Simulation summary

[rSCAN] BiIn2SbO8 (Immm) (remark: doubtful: it includes the strain energy of another functional's geometry): mixing energy relative to InBiO4 and InSbO4 in the Cmmm structure = 2.53 meV/atom